First-principles data

1. ordered Hf0.5Zr0.5O2 (No. 4), Cr_i defect, chemically ordered alloy: r2SCAN with HSE06 band edges (remark: a lower state may be missing; less sure for a partly filled d or f shell; the host's gap may be too narrow) (3+/2+) defect level above the top of the valence band 3.45 eV, (3+/2+) defect level below the bottom of the conduction band 2.26 eV, (2+/1+) defect level above the top of the valence band 3.87 eV, (2+/1+) defect level below the bottom of the conduction band 1.84 eV, (1-/2-) defect level above the top of the valence band 4.82 eV, (1-/2-) defect level below the bottom of the conduction band 0.88 eV
2. 3R-molybdenum disulfide, Be_Mo defect: DD-RSH-CAM (remark: a lower state may be missing) (0/1-) defect level above the top of the valence band 0.29 eV, (0/1-) defect level below the bottom of the conduction band 1.03 eV, (1-/2-) defect level above the top of the valence band 0.76 eV, (1-/2-) defect level below the bottom of the conduction band 0.56 eV
3. zinc selenide, P_Se defect, overall spin moment 1 μB when the defect charge is 0, 0 μB when it is -1: DD-r2SCAN (0/1-) defect level above the top of the valence band 0.50 eV, (0/1-) defect level below the bottom of the conduction band 2.31 eV; vs lab value: ZnSe (F-43m): defect level above the valence band 600 meV (for P, acceptor), defect level above the valence band 85 meV (for P, acceptor, shallower of two levels, approximate value)
4. cubic zinc sulfide, P_i defect: DD-RSH-CAM (remark: a lower state may be missing; this method missed its lab check) (3+/1+) defect level above the top of the valence band 0.97 eV, (3+/1+) defect level below the bottom of the conduction band 3.12 eV, (1+/0) defect level above the top of the valence band 2.06 eV, (1+/0) defect level below the bottom of the conduction band 2.04 eV, (0/1-) defect level above the top of the valence band 2.52 eV, (0/1-) defect level below the bottom of the conduction band 1.58 eV
5. Al2SbAs (P-4m2), vanadium (V, which isn't a vacancy) on Al's site, an ordered alloy: DD-RSH-CAM (remark: spin-orbit coupling matters here, and is left out; less sure for a partly filled d or f shell; this method missed its lab check) (0/1-) defect level above the top of the valence band 0.79 eV, (0/1-) defect level below the bottom of the conduction band 0.63 eV
6. zinc-blende aluminum phosphide, Ir_Al defect: r2SCAN with HSE06 band edges (remark: spin-orbit coupling matters here, and is left out; less sure for a partly filled d or f shell) (2+/1+) defect level above the top of the valence band 0.47 eV, (2+/1+) defect level below the bottom of the conduction band 1.82 eV, (1+/0) defect level above the top of the valence band 1.14 eV, (1+/0) defect level below the bottom of the conduction band 1.14 eV, (0/1-) defect level above the top of the valence band 1.64 eV, (0/1-) defect level below the bottom of the conduction band 0.64 eV
7. alpha-bismuth selenide, Mg_Bi defect: DD-RSH-CAM + a hydrogenic model with r2SCAN's band mass (remark: spin-orbit coupling matters here, and is left out; this method missed its lab check) (0/1-) defect level above the top of the valence band 0.00 eV, (0/1-) defect level below the bottom of the conduction band 0.75 eV
8. As substituting for W in free-standing monolayer 2H-WSe2: dielectric-dependent range-separated hybrid r2SCAN (remark: a charge is only barely stable; such values missed their lab check) (1-/2-) defect level above the top of the valence band 2.51 eV, (1-/2-) defect level below the bottom of the conduction band 0.07 eV, charge-state transition energy E(-1/-2) on the absolute vacuum scale -3.26 eV
9. tetragonal strontium titanate (No. 140), Ni_Ti defect, overall spin moment 0 μB when the defect charge is 0, 1 μB when it is -1: HISS (remark: one charge is never the lowest (negative U); depends on the cell's size; may include a distortion of the host itself; this method missed its lab check) (0/1-) defect level above the top of the valence band 1.02 eV, (0/1-) defect level below the bottom of the conduction band 3.04 eV
10. α-alumina (No. 167), Si_Al-Ca_Al complex, most stable configuration of each charge state: DD-r2SCAN (remark: not checked against measurements) (1+/0) defect level above the top of the valence band 1.65 eV, pressure coefficient of the energy separation from the VBM up to the (+1/0) level -4 meV/GPa, pressure coefficient of the (+1/0) transition level relative to the conduction band, as depth below the CBM 54 meV/GPa
11. InAlP2 (P-4m2), Sn on P's site: G0W0 from r2SCAN + r2SCAN relaxation energies (remark: a charge may not be stable; not converged with the cell's size; not checked against measurements) (2+/1+) defect level above the top of the valence band 0.02 eV
12. rutile germanium dioxide (No. 136), Ag_i defect: G0W0 from r2SCAN + r2SCAN relaxation energies (remark: a lower state may be missing; less sure for a partly filled d or f shell; an unsure finite-size correction; the host's gap may be too narrow; not converged with the cell's size; not checked against measurements) (3+/2+) defect level above the top of the valence band 0.76 eV
13. alpha-quartz silica, Li_i-Mg_Si complex, spin magnetic moments of 1 and 2 μB in charge states +2 and +1, respectively, metastable in charge state +1: DD-r2SCAN (remark: it has rearranged away from the named sites; the same atoms are lower as another defect) (2+/1+) defect level above the top of the valence band 2.08 eV, (2+/1+) defect level below the bottom of the conduction band 8.50 eV
14. wurtzite GaN (P63mc), Fe on Ga's site next to a vacancy of Ga, net spin 2 μB at charge 0 and 3 μB at charge -1: r2SCAN (remark: the spin is unsure; may be a broken-symmetry spin state; this method missed its lab check) (0/1-) defect level above the top of the valence band 0.97 eV, (0/1-) defect level below the bottom of the conduction band 1.39 eV
15. zircon-type ZrSiO4, Au_i defect: r2SCAN with HSE06 band edges (remark: a lower state may be missing; the guest may have taken a host atom's site; spin-orbit coupling matters here, and is left out; less sure for a partly filled d or f shell; the carriers may be the host's own; the host's gap may be too narrow) (1+/1-) defect level above the top of the valence band 4.28 eV, (1+/1-) defect level below the bottom of the conduction band 2.17 eV
16. gallium phosphide, Re_Ga defect, overall spin moment 0 μB when the defect charge is 0, 1 μB when it is -1: HISS (remark: this method missed its lab check) (0/1-) defect level above the top of the valence band 2.04 eV, (0/1-) defect level below the bottom of the conduction band 0.51 eV
17. LiNbO3-type lithium tantalate, Na_Ta defect: r2SCAN with HSE06 band edges (remark: the host's gap is unsure; the carriers probably lie mostly on the host's atoms) (0/4-) defect level above the top of the valence band 1.82 eV, (0/4-) defect level below the bottom of the conduction band 3.62 eV
18. rutile (titanium dioxide), Ir_Ti defect, overall spin moment 1 μB when the defect charge is 0, 0 μB when it is -1: DD-r2SCAN (remark: depends on the cell's size) (0/1-) defect level above the top of the valence band 1.94 eV, (0/1-) defect level below the bottom of the conduction band 1.53 eV
19. rhombohedral lithium niobate (No. 161), Fe_Nb defect: r2SCAN with HSE06 band edges (remark: less sure for a partly filled d or f shell; the host's gap is unsure; this method missed its lab check) (2-/3-) defect level above the top of the valence band 4.13 eV, (2-/3-) defect level below the bottom of the conduction band 0.90 eV
20. ordered Ga0.25Al0.75P (No. 215), Ta_i defect, chemically ordered alloy: r2SCAN with HSE06 band edges (remark: a lower state may be missing; spin-orbit coupling matters here, and is left out; less sure for a partly filled d or f shell; a charge may not be stable) (0/1-) defect level above the top of the valence band 2.28 eV, (0/1-) defect level below the bottom of the conduction band 0.02 eV
21. ordered Mg0.25Zn0.75Se (No. 215), C_i defect, chemically ordered alloy: HSE06 (remark: a lower state may be missing; the host's gap may be too narrow; this method missed its lab check) (2+/1+) defect level above the top of the valence band 0.49 eV, (2+/1+) defect level below the bottom of the conduction band 2.15 eV, (1+/0) defect level above the top of the valence band 1.37 eV, (1+/0) defect level below the bottom of the conduction band 1.27 eV, (0/1-) defect level above the top of the valence band 2.01 eV, (0/1-) defect level below the bottom of the conduction band 0.63 eV
22. HfSiO4 (I41/amd), F on O's site next to Si on Hf's site, in its lowest form at each charge: r2SCAN (remark: not checked against measurements) (0/1-) defect level above the top of the valence band 4.44 eV, pressure coefficient of the energy separation from the VBM up to the (0/-1) level 42 meV/GPa, pressure coefficient of the (0/-1) transition level relative to the conduction band, as depth below the CBM -17 meV/GPa
23. ordered In0.25Al0.75As (No. 215), W_Al defect, chemically ordered alloy: DD-RSH-CAM (remark: spin-orbit coupling matters here, and is left out; less sure for a partly filled d or f shell) (1+/0) defect level above the top of the valence band 1.16 eV, (1+/0) defect level below the bottom of the conduction band 1.09 eV, (0/1-) defect level above the top of the valence band 1.81 eV, (0/1-) defect level below the bottom of the conduction band 0.44 eV
24. In3AlAs4 (P-43m), Nb on In's site, an ordered alloy: G0W0 from r2SCAN + r2SCAN+rVV10 relaxation energies (remark: spin-orbit coupling matters here, and is left out; less sure for a partly filled d or f shell; a charge may not be stable; not converged with the cell's size; not checked against measurements) (2+/1+) defect level above the top of the valence band 0.33 eV